| crystal | case | theory | remark | result |
|---|---|---|---|---|
| amorphous InGaZnO_x (In/Ga/Zn molar ratio 10/1/1) | In atom (bonded to 5 O; to 6 O without the defect; 2.29 Å from the defect) at an O vacancy (charge +2; the missing O was bonded to 4 In; nearest metals In at 2.3 Å, In at 2.4 Å, In at 2.4 Å, In at 2.8 Å and In at 3.4 Å) | HSE06 on r2SCAN geometries | such values missed their lab check, which had only other elements; a learned potential made the glass | indium-115 quadrupolar coupling C_Q 304 MHz |
| amorphous In2O3 | In atom (with a share of the trapped electrons; neighbours O at 2.16, 2.20, 2.27 and 2.33 Å; nearest metal In at 2.85 Å; 4.42 Å from the defect) at interstitial H (charge -1; as a hydroxyl; nearest metals In at 2.2 Å, In at 2.4 Å, In at 2.5 Å, In at 3.0 Å and In at 3.4 Å) | r2SCAN | such values missed their lab check, which had only other elements; a learned potential made the glass; it may ionize in a larger cell; metals trap two of the electrons, and in HSE06 such forms are almost never as stable as charge +1 | indium-115 quadrupolar coupling C_Q -195 MHz; η (EFG) 0.36 |
| amorphous In-Zn-O with In:Zn = 2:1 | In atom (bonded to 6 O at 2.05 to 2.39 Å), no defects, quench #1 | LAK on r2SCAN geometries | such values missed their lab check, which had only other elements; a learned potential made the glass | indium-115 quadrupolar coupling C_Q -290 MHz |
| amorphous In-Ga-O with In:Ga = 3:1 | In atom (bonded to 6 O at 2.11 to 2.54 Å), no defects, quench #4 | r2SCAN with semicore states | such values missed their lab check, which had only other elements; a learned potential made the glass | indium-115 quadrupolar coupling C_Q -247 MHz |
| underdense amorphous InGaZnO4 of density 5.53 g/cm³ | In atom (bonded to 5 O; 3.28 Å from the defect) at an O vacancy holding two H (charge 0; as two H on metals; the missing O was bonded to 3 In and 1 Ga; nearest metals Ga at 1.9 Å, In at 2.3 Å, In at 2.4 Å, In at 2.8 Å and In at 3.6 Å) | r2SCAN | such values missed their lab check, which had only other elements; a learned potential made the glass; includes a lasting rearrangement of the glass | indium-115 quadrupolar coupling C_Q 171 MHz; η (EFG) 0.40 |
| amorphous InGaZnO_x (In/Ga/Zn molar ratio 3/2/1) | In atom (with a share of the trapped electrons; neighbours O at 2.22, 2.24, 2.26, 2.27, 2.30 and 2.58 Å; nearest metal In at 2.89 Å; 4.71 Å from the defect) at interstitial H (charge -1; as a hydroxyl; nearest metals Zn at 2.3 Å, In at 2.5 Å, Ga at 2.6 Å, In at 2.8 Å and In at 3.4 Å) | LAK on r2SCAN geometries | such values missed their lab check, which had only other elements; a learned potential made the glass; it may ionize in a larger cell; metals trap two of the electrons, and in HSE06 such forms are almost never as stable as charge +1 | indium-115 quadrupolar coupling C_Q 180 MHz; η (EFG) 0.89 |
| amorphous InGaZnO_x (In/Ga/Zn molar ratio 2/1/1) | In atom (bonded to 6 O; 3.92 Å from the defect) at an O vacancy holding one H (charge -1; as H on metal; the missing O was bonded to 3 In and 1 Zn; nearest metals In at 2.0 Å, In at 2.1 Å, Zn at 2.3 Å, In at 2.5 Å and Zn at 3.3 Å) | HSE06 on r2SCAN geometries | such values missed their lab check, which had only other elements; a learned potential made the glass; it may ionize in a larger cell; metals trap two of the electrons, and in HSE06 such forms are almost never as stable as charge +1; includes a lasting rearrangement of the glass | indium-115 quadrupolar coupling C_Q -273 MHz |
| amorphous In-Ga-Zn oxide (In:Ga:Zn = 4:1:1) | In atom (bonded to 6 O at 2.11 to 2.47 Å), defect-free, quenched sample 1 | r2SCAN | such values missed their lab check, which had only other elements; a learned potential made the glass | indium-115 quadrupolar coupling C_Q -182 MHz; η (EFG) 0.45 |
| amorphous InGaZnO_x (In/Ga/Zn molar ratio 2/3/1) | In atom (bonded to 6 O at 2.09 to 2.31 Å), no defects, quench #1 | LAK on r2SCAN geometries | such values missed their lab check, which had only other elements; a learned potential made the glass | indium-115 quadrupolar coupling C_Q 214 MHz |
| amorphous In-Ga oxide (In:Ga = 1:1) | In atom (bonded to 6 O; to 5 O without the defect; 3.60 Å from the defect) at interstitial H (charge -1; as H on metal; nearest metals Ga at 1.7 Å, In at 2.0 Å, In at 2.7 Å, Ga at 3.0 Å and In at 3.6 Å) | r2SCAN | such values missed their lab check, which had only other elements; a learned potential made the glass; usually not the lowest form at this charge | indium-115 quadrupolar coupling C_Q 221 MHz; η (EFG) 0.83 |
| amorphous InGaZnO_x (In/Ga/Zn molar ratio 3/1/2) | In atom (neighbours O at 2.06, 2.09, 2.17 and 2.20 Å; H at 1.94 and 1.97 Å; nearest metal Zn at 3.02 Å; 1.92 Å from the defect) at an O vacancy holding two H (charge 0; as two H on metals; the missing O was bonded to 4 In; nearest metals In at 1.9 Å, In at 2.2 Å, In at 2.4 Å, In at 2.4 Å and Ga at 3.4 Å) | r2SCAN | such values missed their lab check, which had only other elements; a learned potential made the glass | indium-115 quadrupolar coupling C_Q 103 MHz; η (EFG) 0.77 |
| amorphous In-Ga-Zn oxide (In:Ga:Zn = 1:3:2) | In atom (with a share of the trapped electrons; neighbours O at 2.15, 2.22, 2.23 and 2.36 Å; nearest metal Zn at 2.52 Å; 2.73 Å from the defect) at an O vacancy holding one H (charge -1; as H on metal; the missing O was bonded to 1 In, 1 Ga and 2 Zn; nearest metals Ga at 1.5 Å, Zn at 1.9 Å, Zn at 2.6 Å, In at 2.7 Å and Ga at 3.6 Å) | HSE06 on r2SCAN geometries | such values missed their lab check, which had only other elements; a learned potential made the glass; it may ionize in a larger cell; metals trap two of the electrons, and in HSE06 such forms are almost never as stable as charge +1 | indium-115 quadrupolar coupling C_Q -292 MHz; η (EFG) 0.41 |
| amorphous InGaZnO_x (In/Ga/Zn molar ratio 5/1/3) | In atom (bonded to 5 O; 2.98 Å from the defect) at an O vacancy holding one H (charge +1; as H on metal; the missing O was bonded to 1 Ga and 2 Zn; nearest metals Ga at 1.9 Å, Zn at 2.0 Å, Zn at 2.3 Å, In at 3.0 Å and Ga at 3.4 Å) | LAK on r2SCAN geometries | such values missed their lab check, which had only other elements; a learned potential made the glass | indium-115 quadrupolar coupling C_Q 268 MHz |
| amorphous In-Ga-Zn oxide (In:Ga:Zn = 1:4:1) | In atom (bonded to 5 O at 2.06 to 2.25 Å), defect-free, quenched sample 2 | r2SCAN | such values missed their lab check, which had only other elements; a learned potential made the glass | indium-115 quadrupolar coupling C_Q -224 MHz; η (EFG) 0.87 |
| amorphous In-Zn oxide (In:Zn = 1:1) | In atom (bonded to 5 O; to 6 O without the defect; 2.69 Å from the defect) at an O vacancy (charge +2; the missing O was bonded to 3 In and 1 Zn; nearest metals Zn at 2.1 Å, In at 2.4 Å, In at 2.6 Å, In at 2.7 Å and Zn at 2.8 Å) | LAK on r2SCAN geometries | such values missed their lab check, which had only other elements; a learned potential made the glass; the sign means little, as η is near 1 | indium-115 quadrupolar coupling C_Q -166 MHz |
| amorphous InGaZnO_x (In/Ga/Zn molar ratio 2/1/3) | In atom (bonded to 5 O; to 6 O without the defect; 2.51 Å from the defect) at interstitial H (charge -1; as a hydroxyl; nearest metals In at 2.5 Å, Zn at 2.7 Å, In at 2.8 Å, In at 2.8 Å and In at 3.1 Å) | HSE06 on r2SCAN geometries | such values missed their lab check, which had only other elements; a learned potential made the glass; it may ionize in a larger cell; metals trap two of the electrons, and in HSE06 such forms are almost never as stable as charge +1; includes a lasting rearrangement of the glass | indium-115 quadrupolar coupling C_Q 377 MHz |
| amorphous InGaZnO_x (In/Ga/Zn molar ratio 1/1/2) | In atom (neighbours O at 2.03, 2.11, 2.18, 2.22 and 2.31 Å; nearest metal In at 3.00 Å; 2.0 Å from the defect) at an O vacancy (charge +2; the missing O was bonded to 2 In and 2 Zn; nearest metals In at 2.0 Å, Zn at 2.4 Å, In at 2.5 Å, Zn at 3.2 Å and Zn at 3.3 Å) | HSE06 on r2SCAN geometries | such values missed their lab check, which had only other elements; a learned potential made the glass; includes a lasting rearrangement of the glass | indium-115 quadrupolar coupling C_Q -350 MHz; η (EFG) 0.54 |
| amorphous InGaZnO_x (In/Ga/Zn molar ratio 1/3/6) | In atom (bonded to 6 O; to 5 O without the defect; 2.80 Å from the defect) at interstitial H (charge -1; as a hydroxyl; nearest metals Zn at 2.4 Å, Zn at 2.7 Å, In at 2.7 Å, In at 2.7 Å and In at 2.8 Å) | r2SCAN | such values missed their lab check, which had only other elements; a learned potential made the glass; metals trap two of the electrons, and in HSE06 such forms are almost never as stable as charge +1; includes a lasting rearrangement of the glass | indium-115 quadrupolar coupling C_Q -151 MHz; η (EFG) 0.25 |
| amorphous In-Ga-O with In:Ga = 1:2 | In atom (bonded to 5 O; 3.64 Å from the defect) at an O vacancy (charge 0; the missing O was bonded to 4 In; nearest metals In at 1.9 Å, In at 2.1 Å, In at 2.2 Å, Ga at 3.3 Å and In at 3.6 Å) | LAK on r2SCAN geometries | such values missed their lab check, which had only other elements; a learned potential made the glass | indium-115 quadrupolar coupling C_Q 111 MHz |
| amorphous In-Ga-Zn oxide (In:Ga:Zn = 4:2:3) | In atom (bonded to 5 O and 1 H; to 6 O without the defect; 2.16 Å from the defect) at an O vacancy holding two H (charge 0; as two H on metals; the missing O was bonded to 4 In; nearest metals In at 2.1 Å, In at 2.2 Å, In at 2.6 Å, In at 2.6 Å and In at 3.3 Å) | r2SCAN | such values missed their lab check, which had only other elements; a learned potential made the glass | indium-115 quadrupolar coupling C_Q -187 MHz; η (EFG) 0.56 |